| Formula | Symmetry | System | Method | Result |
|---|---|---|---|---|
| (10-10) Hf3AuCu2Zn3 surface | P-62m | t_film = 6.0 Å | optB88-vdW | density of states within about 0.2 eV of the Fermi level 1.198 states/eV per atom |
| Ni8Sn2Sb | Immm | neutral tin vacancy (V_Sn), 33 atoms/cell | r2SCAN | mean outward shift of the defect site's first shell of neighbours -0.087 Å; largest shift of a host atom 0.176 Å |
| Mo3MnGa2C2 | P3m1 | neutral N interstitial, 32-atom cell | r2SCAN | density of states within about 0.4 eV of the Fermi level 0.481 states/eV per atom; spin polarisation near the Fermi level -7.09 %; net spin moment of the cell 9.171 μB; largest spin moment on one atom 2.941 μB |
| ZrNbCN | P3m1 | O substituting for N, 25% O | LDA | density of states within about 0.4 eV of the Fermi level 0.317 states/eV per atom |